First-principles data

crystal & symmetry & case & method & remark & result & expt. \\
\hline
WTlOI$_{3}$Br & No. 8 & - & r²SCAN+rVV10 & - & formation energy -1.02 eV/atom & - \\
Hf$_{3}$NbC$_{2}$N$_{2}$ & No. 187 & at the lattice parameters of Hf$_{3}$ZrC$_{2}$N$_{2}$ & PBEsol & - & resistivity from phonons at 300 K (in the basal plane) 33.41 μΩ cm; resistivity from phonons at 300 K (along c) 27.74 μΩ cm; electron-phonon coupling constant λ 0.376; electrons' mean free path at 300 K 7.093 nm & - \\
ZrSnPt$_{3}$Se$_{10}$ & No. 156 & under an applied pressure of 6 GPa & rVV10 & - & volume 21.4 Å³/atom & - \\
AlBN$_{2}$ & No. 160 & [0001] axis strained by +1.5%, remaining dimensions unchanged & HSE06 & - & theoretical band gap 4.11 eV & - \\
Al$_{2}$SSe$_{2}$ & No. 8 & - & r²SCAN & - & mean distance from the Al site to its 4 nearest neighbours 2.353 Å & - \\
Co$_{3}$Ni & No. 221 & under an applied pressure of 6 GPa & MEAM (force field) & - & lowest optical phonon at the zone centre (negative if imaginary) 217.2 cm⁻¹ & - \\
rock-salt SrSe & Fm-3m & - & PBEsol & - & bulk modulus 46 GPa & bulk modulus 45 GPa \\
ZnGePSb & No. 9 & - & LDA & - & hole mass (harmonic mean over directions) 0.068 m_e & - \\
GaAl4As3Sb2 & R3m & - & optPBE-vdW & - & hole mass (harmonic mean over directions) 0.167 m_e & - \\
Ga$_{3}$SbN$_{3}$As & No. 156 & at the lattice parameters of Ga$_{3}$AlN$_{3}$As & MACE-MPA-0 (machine-learned potential) & doubtful: this method may have relaxed the cell to another structure than the given one; without LO-TO splitting & highest zone-center phonon 636 cm-1 & - \\
ScSi2 & Cmcm & - & HSE12s+SOC & - & theoretical band gap 0.00 eV & - \\
GaAlBP$_{3}$ & No. 44 & - & PBEsol & - & shear modulus (Hill average) 63.36 GPa; Young's modulus (Hill average) 158.1 GPa; Poisson's ratio (Hill average) 0.247; Vickers hardness (empirical estimate) 9.568 GPa; longitudinal speed of sound in a polycrystal 7.634 km/s & - \\